Ca3Sr2Ba in P4/mmm / PET-MAD-S 1.6 (machine-learned potential) / E_form: 0.02 eV/atom
Rb2PoI6 in I4/m / LDA / E_form: -1.20 eV/atom
B2Al3P3Sb2 in R3m / LDA (remark: doubtful: it includes the strain energy of another functional's geometry) / E_form: -0.02 eV/atom
CdZn3Se4 in P-43m / PET-OMAD-S+D3(BJ) (machine-learned potential) / E_form: -0.56 eV/atom
Ga2Sc6N in Fm-3m / PET-OMat-S (machine-learned potential) / E_form: -0.77 eV/atom
HfPt2Au in I4/mmm / r2SCAN-L / E_form: -0.86 eV/atom
Pb2ZnCdAs4 in I-4 / MS0 (remark: doubtful: it includes the strain energy of another functional's geometry) / E_form: -0.02 eV/atom
ZnMg6Si in Pm-3 / PBEsol / E_form: 0.02 eV/atom